PBE run on NiAgCo2 (P4mm, tetragonal) finished: enthalpy of formation = 0.2 eV per atom